We ran SCAN on Sc2InAlO6 in P-6m2, No. 187 and found that its energy of formation is -3.2 eV per atom.
When NbWCo4 in F-43m, No. 216 is calculated with AM05 (remark: doubtful: it includes the strain energy of another functional's geometry), the energy of formation is -0.1 eV per atom.
We ran PBEsol on RuIr2Si6 in I4/mmm and found that its energy of formation is -0.5 eV per atom.
When RuSnS4 in Cmmm, No. 65 is calculated with LAK (remark: doubtful: it includes the strain energy of another functional's geometry), the energy of formation is -0.3 eV per atom.
We ran PBEsol on LaBiAl2O6 in Imm2, No. 44 and found that its energy of formation is -2.8 eV per atom.
We ran PBEsol on Fe6CoNi in Amm2, No. 38 and found that its energy of formation is 0.0 eV per atom.
We ran PBE on Li2AuAlN2 in Pmn2_1, No. 31 and found that its energy of formation is -0.4 eV per atom.
When PdNi3Si4 in Pm, No. 6 is calculated with PBE (remark: doubtful: it includes the strain energy of another functional's geometry), the energy of formation is -0.4 eV per atom.